formula; space group; system; theory; remark; result
RuAl₃; P6₃/mmc; -; PBEsol; -; average DOS within approximately ±0.2 eV of the Fermi level 0.269 states/eV per atom
PtAu₄; Immm; -; r²SCAN; -; average DOS within approximately ±0.2 eV of the Fermi level 0.343 states/eV per atom
ZrPd₂In₅; I4/mmm; -; PBEsol; -; average DOS within approximately ±0.2 eV of the Fermi level 0.271 states/eV per atom
MnPd; P4/mmm; at 12 GPa; PBEsol; "not the ground state; doubtful: the average over energy may be far from the value at the Fermi level itself, and can even change the other way"; average DOS within approximately ±0.2 eV of the Fermi level 0.565 states/eV per atom
MgTi₂B₆; P6/mmm; -; r²SCAN; -; average DOS within approximately ±0.2 eV of the Fermi level 0.195 states/eV per atom
hcp copper; P6₃/mmc; ε_biax = +3% in the (0001) plane; PBEsol; -; "average DOS within approximately ±0.2 eV of the Fermi level 0.322 states/eV per atom; average Fermi velocity 9.568 10⁵ m/s; strain energy 17.99 meV atom⁻¹; mean in-plane stress σ_∥ (positive = tensile) 7.942 GPa"
L12 PdCu₃; -; under uniaxial strain of +0.75% in the [110] direction; r2SCAN+rVV10; doubtful: the k-mesh, or the interpolation on it, may be too coarse; "average DOS within approximately ±0.2 eV of the Fermi level 0.363 states/eV per atom; average Fermi velocity 7.257 10⁵ m/s"
YbMn2Sn2; I4/mmm; on the lattice of YbMn2Ge2; r²SCAN; 4f moments left out; "average DOS within approximately ±0.2 eV of the Fermi level 0.572 states/eV per atom; spin polarization near the Fermi level -12.71 %; maximum local spin moment 3.378 Bohr magnetons"
Hf₄S; Pm3̄m; -; SCAN+rVV10; -; average DOS within approximately ±0.2 eV of the Fermi level 0.626 states/eV per atom
Cr₅Ir; P4/mmm; in the unit cell of Co₅Ir; r²SCAN; -; average DOS within approximately ±0.2 eV of the Fermi level 1.139 states/eV per atom
CaCrO₂; P4/mmm; -; LDA; not the ground state; "average DOS within approximately ±0.2 eV of the Fermi level 0.679 states/eV per atom; average Fermi velocity 2.940 10⁵ m/s; spin polarization near the Fermi level 53.56 %; maximum local spin moment 1.574 Bohr magnetons"
Pt₂ZnGa₂; P3̄m1; -; HISS+SOC; -; average DOS within approximately ±0.2 eV of the Fermi level 0.236 states/eV per atom